DFT results

reaction Ru(dmbd)(CO)3* → Ru(CH3C(CH)C(CH2)CH3)(CO)3* + H* on Ru(0001) precovered with 7.5 H per nm², 1.59 nm² cell, dmbd: 2,3-dimethylbutadiene / rev-vdW-DF2 (remark: DFT didn't follow the whole path) / C-H bond length in the transition state (breaking bond) 1.60 Å / imaginary frequency of the transition state (magnitude, rigid slab) 856 1/cm / net charge on the adsorbate at the saddle point (Bader partitioning) -1.22 e / change in forward activation energy on including zero-point energy -0.24 eV